First-principles data

Within r²SCAN, Gd$_{2}$AuGe (space group Amm2, no. 38) is found to have a field gradient Vzz (Ge) of -5.51 ×10²¹ V/m², a field gradient's asymmetry (Ge) of 0.26, a quadrupole coupling size (Ge) of 26.1 MHz and a highest NQR line (Ge) of 4.33 MHz.